AgNO2 [Imm2] by r2SCAN+rVV10 shifted to the HSE06 gap → long-wavelength refractive index 2.00, high-frequency dielectric constant 4.00, refractive index at 589 nm 2.09, long-wavelength refractive-index anisotropy 0.524, birefringence at 589 nm 0.629, Abbe value 13
CaGe2Pd4Sr [P-6m2] by r2SCAN meta-GGA → reflectance at 450 nm 41 %, reflectance at 550 nm 45 %, reflectance at 633 nm 61 %, reflectance at 650 nm 65 %
C3Ga2Ta5 [R-3m] by r2SCAN meta-GGA → shear elastic modulus 142 GPa, elastic modulus 354 GPa, lateral contraction ratio ν 0.24, density 13.3 g/cc, modulus of hydrostatic compression 230 GPa, A^U 0.15
In3IrPtTi3 [P-6] by r2SCAN meta-GGA → mean-field ordering temperature 126 K, Curie–Weiss temperature 107 K, magnon bandwidth 274 meV
AgAu2Ba6Ir [R3] by r2SCAN meta-GGA → DOS at EF with SOC 0.54 per eV per atom
Fe2Ge3Mn [Cmmm] by r2SCAN meta-GGA → ρλ along the worst axis 23.0 ×10⁻¹⁶ Ω m²
CuGe2La2Pd [P-6m2] by r2SCAN meta-GGA → electronic density of states at the Fermi level N(EF) 0.36 per eV per atom
BaGe2O7Ti [C2] by r2SCAN meta-GGA → electron occupation of the 5p subshell per barium atom 5.9, occupied Ba 5p band centre relative to the VBM -9.77 eV, electron occupation of the 3d subshell per titanium atom 1.9, occupied Ti 3d band centre relative to the VBM -3.07 eV, electron occupation of the 4s subshell per germanium atom 0.5, occupied Ge 4s band centre relative to the VBM -7.18 eV